Simulation summary

crystal & space group & functional & remark & result & measured \\
\hline
Sn$_4$In$_7$Cd$_4$CrAs$_{16}$ & I-4 & r2SCAN+rVV10 & the magnetic order is undecided & largest atomic magnetic moment 3.05 μB; magnetization 0.04 T; absolute spin polarisation at the Fermi level 100 %; lowest energy among non-FM spin configurations, referenced to FM 2 meV per magnetic atom & - \\
AlNiAg$_2$F$_7$ & Imma & r2SCAN+U & - & largest atomic magnetic moment 1.76 μB; magnetization 0.00 T; lowest energy among non-FM spin configurations, referenced to FM -5 meV per magnetic atom & saturation moment per atom = 0.00755 μB (spontaneous moment, extrapolated to 0 K, magnetisation) \\
Ag16Zn8Sn7MoTe8S24 & Cm & r2SCAN+rVV10 & the magnetic order is undecided & largest atomic magnetic moment 1.11 μB; magnetization 0.01 T; lowest energy among non-FM spin configurations, referenced to FM 0.0 meV per magnetic atom & - \\
Sn$_8$Fe$_7$MnCu$_{16}$Se$_{32}$ & I-42m & r²SCAN & - & largest atomic magnetic moment 4.24 μB; magnetization 0.00 T; lowest energy among non-FM spin configurations, referenced to FM -20 meV per magnetic atom & - \\
Al$_3$Mn & I4/mmm & r²SCAN & - & largest atomic magnetic moment 2.90 μB; magnetization 0.00 T; absolute spin polarisation at the Fermi level 0.00 %; lowest energy among non-FM spin configurations, referenced to FM -39 meV per magnetic atom & - \\
InPu$_3$N & Pm-3m & r²SCAN & - & largest atomic magnetic moment 4.54 μB; magnetization 1.61 T; absolute spin polarisation at the Fermi level 93 %; lowest energy among non-FM spin configurations, referenced to FM 52 meV per magnetic atom & - \\
Pd$_6$Fe & C2/m & r²SCAN & - & largest atomic magnetic moment 3.59 μB; magnetization 0.62 T; absolute spin polarisation at the Fermi level 61 % & - \\
Sn$_2$Hf$_2$C & P-3m1 & r²SCAN & the magnetic order is undecided & largest atomic magnetic moment 0.06 μB; magnetization 0.04 T; absolute spin polarisation at the Fermi level 35 %; lowest energy among non-FM spin configurations, referenced to FM 2 meV per magnetic atom & - \\